PBE0-D3(BJ)//ωB97X-D3(BJ) gives Pt(CH3)2(CO)2 + Si2H6 → Pt(SiH3)(CH3)(CO)2 + SiH3CH3 (silylation, gas phase) (remark: not checked against measurements; a far lower saddle may exist) a H(TS) − ΣH(isolated starting reactants) at 298 K for step 1 of 2 on the singlet path of 79.3 kJ/mol.

PW6B95-D3(BJ)//ωB97X-D3(BJ) predicts that the vapor-phase conversion of MoO2I2 and TiCl4 into MoO2ClI and TiCl3I by exchange of ligands (remark: not checked against measurements) has a H(TS) − ΣH(isolated starting reactants) at 298 K for step 2 of 2 on the singlet path of 20.0 kJ/mol.

ωB97M-V//ωB97X-D3(BJ) predicts that the vapor-phase conversion of MoO2Br2 and TiCl4 into MoO2BrCl and TiBrCl3 by exchange of ligands (remark: not checked against measurements; a lower saddle may exist) has a H(TS) − ΣH(isolated starting reactants) at 298 K for step 2 of 2 on the singlet path of 26.5 kJ/mol.

r2SCAN-D4//ωB97X-D3(BJ) (ωB97X-V for some structures) predicts that the gas-phase insertion pathway from RuCl2(CO)3 + SiF2 to Ru(SiClF2)Cl(CO)3 (remark: the same calculation in ωB97M-V missed its lab check on activation energies; part of the path wasn't followed, so the barrier may be higher) has a H(TS) − ΣH(isolated starting reactants) at 298 K for step 2 of 2 on the singlet path of -236.3 kJ/mol.

CCSD(T)//ωB97X-D3(BJ) (ωB97X-V for some structures) predicts that the gas-phase ligand exchange WHCl5 + BH3 → WH2Cl4 + BH2Cl (remark: not checked against measurements; its basis overbinds saddles with such heavy atoms, so the barrier is probably too low) has a H(TS) − ΣH(isolated starting reactants) at 298 K for step 2 of 2 on the singlet path of -64.6 kJ/mol.

r2SCAN-D4//ωB97X-D3(BJ) predicts that the gas-phase ligand exchange MoO2(acac)2 + BCl3 → MoO2(acac)Cl + BCl2OC(CH3)(CHC(CH3)(O)) (acac: acetylacetonate) (remark: not checked against measurements; part of the path wasn't followed, so the barrier may be higher) has a ΔH‡(298 K) from separated reactants on the singlet surface of 30.5 kJ/mol.

PW6B95-D3(BJ)//ωB97X-D3(BJ) predicts that the vapor-phase conversion of WO(CH3)Cl3 and Al(CH3)3 into WO(CH3)2Cl2 and Al(CH3)2Cl by exchange of ligands (remark: not checked against measurements; DFT didn't confirm the whole path) has a H(TS) − ΣH(isolated starting reactants) at 298 K for step 2 of 2 on the singlet path of -36.2 kJ/mol.

ωB97M-V//ωB97X-D3(BJ) predicts that the gas-phase ligand exchange Cu(hfac)(cod) + BH3 → CuH(cod) + BH2OC(CF3)(CHC(CF3)(O)) (cod: 1,5-cyclooctadiene, hfac: hexafluoroacetylacetonate) (remark: not checked against measurements) has a H(TS) − ΣH(isolated starting reactants) at 298 K for step 2 of 2 on the singlet path of 71.5 kJ/mol.

PW6B95-D3(BJ)//ωB97X-D3(BJ) predicts that the gas-phase reaction RuCp2 + Si(NH2)(OSiH3)3 → Ru(NH2)Cp + Si(OSiH3)3(cyclo[CHCHCHCHCH]) (second reactant: a molecular model of an amino group on oxide; surface modeled: silicon oxynitride) (remark: not checked against measurements; another of the model's groups binds in the highest saddle, which may lie too low) has a H(TS) − ΣH(isolated starting reactants) at 298 K for step 2 of 2 on the singlet path of 252.1 kJ/mol.

r2SCAN-D4//ωB97X-D3(BJ) predicts that the gas-phase reaction Hf(N(CH3)2)3Cp + Si(NH2)4 → Hf(N(CH3)2)2(NH2)Cp + Si(NH2)3(N(CH3)2) (second reactant: a molecular model of an amino group; surface modeled: silicon nitride) (remark: not checked against measurements; DFT didn't confirm the whole path) has a H(TS) − ΣH(isolated starting reactants) at 298 K for step 1 of 2 on the singlet path of 0.9 kJ/mol.

ωB97M-V//ωB97X-D3(BJ) gives the gas-phase ligand exchange Ti(N(CH3)2)2Cl2 + SiH2Cl2 → Ti(N(CH3)2)Cl3 + SiH2ClN(CH3)2 (remark: not checked against measurements; a lower saddle may exist) a H(TS) − ΣH(isolated starting reactants) at 298 K for step 1 of 2 on the singlet path of 11.2 kJ/mol.

ωB97M-V//ωB97X-D3(BJ) predicts that the gas-phase ligand exchange (hfac)Ir(CO)2 + N2H4 → Ir(NH2NH)(CO)2 + hfacH (Hhfac: hexafluoroacetylacetone (enol), hfac: hexafluoroacetylacetonate) (remark: this method missed its lab check on activation energies) has a H(TS) − ΣH(isolated starting reactants) at 298 K for step 1 of 2 on the singlet path of 44.3 kJ/mol.

PW6B95-D3(BJ)//ωB97X-D3(BJ) predicts that the gas-phase ligand exchange Rh(acac)(cod) + Al(CH3)2Cl → Rh(cod)Cl + Al(acac)(CH3)2 (acac: acetylacetonate, cod: 1,5-cyclooctadiene) (remark: not checked against measurements) has a H(TS) − ΣH(isolated starting reactants) at 298 K for step 2 of 2 on the singlet path of -86.5 kJ/mol.

PW6B95-D3(BJ)//ωB97X-D3(BJ) gives the gas-phase protolysis SiH(N(CH3)2)3 + HI → SiHI(N(CH3)2)2 + HN(CH3)2 (remark: the same calculation in ωB97M-V missed its lab check on activation energies) a H(TS) − ΣH(isolated starting reactants) at 298 K for step 2 of 2 on the singlet path of -22.9 kJ/mol.

r2SCAN-D4//ωB97X-D3(BJ) predicts that the vapor-phase conversion of Ti(CH3)Cl3 and Zn(C2H5)2 into Ti(C2H5)(CH3)Cl2 and Zn(C2H5)Cl by exchange of ligands (remark: not checked against measurements; the saddle lies below the separated products; part of the path wasn't followed, so the barrier may be higher) has a ΔH‡(298 K) from separated reactants on the singlet surface of -0.8 kJ/mol.

PW6B95-D3(BJ)//ωB97X-D3(BJ) gives the gas-phase ligand exchange Mo(CH2CHCH2)Cp(CO)2 + BCl3 → MoCpCl(CO)2 + BCl2CH2CHCH2 (remark: not checked against measurements) a H(TS) − ΣH(isolated starting reactants) at 298 K for step 2 of 2 on the singlet path of 36.5 kJ/mol.